HSE06 run on Cs2SrPb2Se4 in C2/m finished: electron band mass = 0.38 m_e